According to rev-vdW-DF2, the reaction 8 AlH3(N(CH3)3)(g) + RuCl2(CO)3(g) → RuAl6(s) + 2 AlCl(g) + 8 N(CH3)3(g) + 3 CO(g) + 12 H2(g) (remark: this method missed its lab check, putting depositions too far uphill) has a reaction energy without zero-point or thermal corrections of 0.94 eV, a reaction Gibbs energy at 200 °C with all gaseous species at partial pressures of 1 bar of -9.30 eV, a reaction Gibbs energy at 300 °C with all gaseous species at partial pressures of 1 bar of -11.27 eV and a reaction Gibbs energy at 400 °C with all gaseous species at partial pressures of 1 bar of -13.26 eV.